TaNb4P5 (P-6m2), -2% biaxial strain in the (0001) plane by DFT-PBEsol => E_strain 12.81 meV per atom, avg. in-plane stress (+ = tension) -6.234 GPa
Cs4HfZrI12 (R-3m, no. 166), (10-10) biaxial strain, ε_∥ = +2%, ε_⊥ = 0 by DFT-PBEsol => E_strain 2.500 meV per atom, avg. in-plane stress (+ = tension) 0.433 GPa
KNbCl6 (F-43m), +2.4% biaxial strain in the (001) plane by DFT (LDA) => E_strain 1.389 meV per atom, avg. in-plane stress (+ = tension) 0.294 GPa
TiO2-B, (001) biaxial strain, ε_∥ = -3%, ε_⊥ = 0 by Buckingham (force field) => E_strain 32.84 meV per atom, avg. in-plane stress (+ = tension) -16.03 GPa
BiTaSe4, atomically thin sheet, +1% in-plane uniaxial strain perpendicular to the shortest lattice vector by PET-OMat-S (machine-learned potential) => E_strain 0.561 meV per atom, σ_2D (uniaxial, tensile positive) 0.426 N/m
FeNbTe4 (Pm), +3% biaxial strain in the (001) plane, other dimensions held by rev-vdW-DF2 (remark: doubtful) => E_strain 16.36 meV per atom
TiNb3Ru8Al4 (R-3m, no. 166), (0001) biaxial strain, ε = +2.4% by PET-OMat-S (machine-learned potential) => E_strain 19.12 meV per atom, avg. in-plane stress (+ = tension) 8.468 GPa
Sr2HfTiO6 (Pmm2, no. 25), (001) biaxial strain, ε_∥ = +2.4%, ε_⊥ = 0 by SevenNet-0 (machine-learned potential) => E_strain 17.18 meV per atom, avg. in-plane stress (+ = tension) 8.113 GPa
rhombohedral Al4C3 (R-3m), +1.5% biaxial strain in the (0001) plane by PET-OMat-S+D3(BJ) (machine-learned potential) => E_strain 6.770 meV per atom, avg. in-plane stress (+ = tension) 6.117 GPa
Li2RhAl (F-43m, no. 216), +3.6% [110] uniaxial strain, lateral dimensions fixed by DFT-PBEsol (remark: doubtful) => E_strain 8.285 meV per atom
FeSi-type CoSi, (001) biaxial strain, ε = -3% by PET-OMat-S+D3(BJ) (machine-learned potential) => E_strain 28.23 meV per atom, avg. in-plane stress (+ = tension) -14.97 GPa
SnSi2Ge3 (P3m1, no. 156), (0001) biaxial strain, ε = +2% by PET-OMAD-S (machine-learned potential) => E_strain 7.445 meV per atom, avg. in-plane stress (+ = tension) 2.468 GPa
ZnAl2SnO6 (P-3m1, no. 164), (0001) biaxial strain, ε = +1% by SevenNet-l3i5+D3(BJ) (machine-learned potential) => E_strain 1.950 meV per atom, avg. in-plane stress (+ = tension) 2.728 GPa
K2BaSi4 (Ima2, no. 46), +1.6% strain applied along the [010] axis by DFT-PBE => E_strain 0.508 meV per atom, longitudinal stress in uniaxial tension (+) or compression (−) 0.327 GPa
Mn5Fe5B4Si2 (Cm, no. 8), (001) biaxial strain, ε = -2% by PET-OMat-S (machine-learned potential) => E_strain 9.563 meV per atom, avg. in-plane stress (+ = tension) -7.840 GPa
Y2Sc5N7 (R-3m, no. 166), (0001) biaxial strain, ε = +1% by PET-MAD-S 1.6 (machine-learned potential) => E_strain 3.093 meV per atom, avg. in-plane stress (+ = tension) 3.982 GPa
fluorite CaF2, -0.5% strain applied along the [001] axis by MACE-MPA-0 (machine-learned potential) => E_strain 0.136 meV per atom, longitudinal stress in uniaxial tension (+) or compression (−) -0.624 GPa
Zn2SnGeO6 (R3, no. 146), (0001) biaxial strain, ε = +2% by DFT-r2SCAN => E_strain 10.58 meV per atom, avg. in-plane stress (+ = tension) 8.091 GPa
Ga8Te3Se3S2 (Cm, no. 8), +1.5% strain applied along the [010] axis by PBE+D3(BJ) => E_strain 1.288 meV per atom, longitudinal stress in uniaxial tension (+) or compression (−) 1.118 GPa
W2MoS6, atomically thin sheet, +0.8% in-plane uniaxial strain perpendicular to the shortest lattice vector by DFT-PBEsol => E_strain 0.684 meV per atom, σ_2D (uniaxial, tensile positive) 1.121 N/m
PSe (P-3m1), +2.25% uniaxial strain along [11-20], other dimensions held by PBE+D3(BJ) => E_strain 4.084 meV per atom, longitudinal stress in uniaxial tension (+) or compression (−) 3.040 GPa
ordered Sn0.125Si0.875C (Cm, no. 8), (001) biaxial strain, ε = -1% by MACE-MPA-0+D3(BJ) (machine-learned potential) => E_strain 3.563 meV per atom, avg. in-plane stress (+ = tension) -5.267 GPa
Ta2NbN3 (Cm, no. 8), (001) biaxial strain, ε = +2% by DFT-PBEsol => E_strain 18.62 meV per atom, avg. in-plane stress (+ = tension) 13.70 GPa
2H-Ge, (10-10) biaxial strain, ε = -2.4% by MACE-MPA-0+D3(BJ) (machine-learned potential) => E_strain 14.59 meV per atom, avg. in-plane stress (+ = tension) -4.311 GPa
TiGeC2 (P6_3mc, no. 186), (0001) biaxial strain, ε = -0.8% by DFT-PBEsol => E_strain 1.853 meV per atom, avg. in-plane stress (+ = tension) -3.010 GPa
Rb2PdC2 (P-3m1, no. 164), (0001) biaxial strain, ε = +1.5% by DFT-PBE => E_strain 1.513 meV per atom, avg. in-plane stress (+ = tension) 0.657 GPa
Zn5SSe3Te (Imm2, no. 44), (001) biaxial strain, ε_∥ = +1.6%, ε_⊥ = 0 by PET-OMAD-S (machine-learned potential) => E_strain 4.721 meV per atom, avg. in-plane stress (+ = tension) 1.998 GPa
MnB2 (P6/mmm), +1.5% biaxial strain in the (0001) plane by PET-OMat-S (machine-learned potential) => E_strain 7.732 meV per atom, avg. in-plane stress (+ = tension) 10.77 GPa
KB2C6 (Amm2, no. 38), +1.5% strain applied along the [010] axis by SevenNet-0 (machine-learned potential) => E_strain 3.044 meV per atom, longitudinal stress in uniaxial tension (+) or compression (−) 4.682 GPa
full-Heusler NbFe2Al (Fm-3m), +1.5% biaxial strain in the (001) plane by PET-OMat-S (machine-learned potential) => E_strain 7.746 meV per atom, avg. in-plane stress (+ = tension) 6.223 GPa
Zn4ZrP2As2 (P4/mmm, no. 123), (001) biaxial strain, ε_∥ = +2%, ε_⊥ = 0 by SevenNet-l3i5 (machine-learned potential) => E_strain 8.276 meV per atom, avg. in-plane stress (+ = tension) 3.167 GPa
LaYAl2O6 (I-42m, no. 121), -2.4% strain applied along the [100] axis by PET-MAD-S 1.6 (machine-learned potential) => E_strain 6.318 meV per atom, longitudinal stress in uniaxial tension (+) or compression (−) -8.156 GPa